monoclinic ZrGa<sub>3</sub> (C2/m), neutral Zr vacancy, supercell size: 32 atoms, chemical potential limit: Zr-rich by PBE → ΔE<sub>f</sub> 2.43 eV
hexagonal HfSiC<sub>2</sub> (P6<sub>3</sub>mc), neutral Si-on-C antisite defect (next to 1 Hf and 3 Si), 32-atom supercell, referenced to the pure elements by LDA (remark: doubtful: it includes the strain energy of another functional's geometry) → ΔE<sub>f</sub> 0.61 eV
HfZrO4 (Pmmn), neutral O vacancy (site 2 of 4), 48-atom cell, from the pure elements by MACE-MPA-0 (machine-learned potential) → ΔE<sub>f</sub> 4.30 eV
orthorhombic NbTi<sub>3</sub>O<sub>8</sub> (Cmmm), neutral Ti vacancy (site 1 of 2), 24-atom supercell, referenced to the pure elements by r2SCAN → ΔE<sub>f</sub> 10.58 eV
O3-NaScO2 (R-3m), neutral Na vacancy, 28-atom cell, from the pure elements by SevenNet-0 (machine-learned potential) → ΔE<sub>f</sub> 3.10 eV
trigonal SnSi<sub>2</sub>CGe<sub>2</sub> (P3m1), neutral Si-on-Ge antisite defect (next to 4 Si), 24-atom supercell, referenced to the pure elements by PET-MAD-S 1.6 (machine-learned potential) → ΔE<sub>f</sub> -0.03 eV
hexagonal Li<sub>3</sub>As (P6/mmm), neutral As vacancy, supercell size: 32 atoms, chemical potential limit: As-rich by PBE → ΔE<sub>f</sub> 3.74 eV
SnGeSi6 (P-42m), neutral Si-on-Ge antisite, 32-atom cell, from the pure elements by SCAN (remark: doubtful: it includes the strain energy of another functional's geometry) → ΔE<sub>f</sub> 0.00 eV